Calculated properties

r²SCAN+rVV10 gives BeCd<sub>3</sub>S<sub>2</sub>Se<sub>2</sub> in R3m, No. 160 a V/N of 19.4 Å³/atom.
DFT (PBEsol) gives InO<sub>8</sub>RbW<sub>2</sub> in P-3m1, No. 164 (remark: without LO-TO splitting) a maximum zone-center phonon frequency (no LO-TO splitting) of 999 cm⁻¹.
r2SCAN meta-GGA gives GePdPt in P6<sub>3</sub>mc, No. 186 an electron-phonon resistivity at 300 K of 7.3 μΩ-cm.
DFT (PBEsol) predicts that Al<sub>2</sub>AsIn<sub>4</sub>PSb<sub>4</sub> in C2, No. 5 has a V/N of 29.8 Å³/atom.
DFT (PBEsol) gives BiCu<sub>3</sub>Mg<sub>2</sub> in R-3m, No. 166 a mean density of states in a window of roughly ±0.2 eV centred on E<sub>F</sub> of 0.313 states/eV per atom, a G<sub>H</sub> of 26.65 GPa, a Hill Young's modulus E<sub>H</sub> of 70.48 GPa, a second-order elastic constant C<sub>11</sub> of 135.7 GPa, a second-order elastic constant C<sub>12</sub> of 61.75 GPa and a second-order elastic constant C<sub>13</sub> of 51.89 GPa.
DFT (PBEsol) gives AgLaSi in I4<sub>1</sub>md, No. 109 (biaxially strained by +2.4% in the (001) plane, cell otherwise fixed) a mean density of states in a window of roughly ±0.2 eV centred on E<sub>F</sub> of 0.830 states/eV per atom, an E<sub>strain</sub> of 14.04 meV per atom and a mean biaxial stress (tension positive) of 3.848 GPa.
OFR2 gives InSSc<sub>2</sub> in C2/m, No. 12 a calculated band gap E<sub>g</sub> of 0.00 eV.
DD-r²SCANH predicts that Ga<sub>2</sub>GeSe in I-42d, No. 122 (at the lattice parameters of Ga<sub>2</sub>GeS) has a calculated smallest valence-to-conduction band gap at the same k-point of 1.720 eV.
PET-OMat-S (machine-learned potential) predicts that Mg2HgZn2Te5 in R3m has a bulk elastic modulus of 36 GPa.
r²SCAN-L predicts that Cs<sub>2</sub>InS<sub>4</sub>Sc in P-3m1, No. 164 (at the lattice parameters of Rb<sub>2</sub>InScS<sub>4</sub>) has a calculated smallest valence-to-conduction band gap at the same k-point of 2.365 eV.
HSE06 hybrid DFT gives CdHgSeTe in P3m1 a formation enthalpy of -0.47 eV atom⁻¹.
DFT (PBEsol) gives SrCoF6 in R-3m (+2.25% uniaxial strain along [1-100]) (remark: doubtful; without LO-TO splitting) a maximum zone-center phonon frequency (no LO-TO splitting) of 615 cm⁻¹.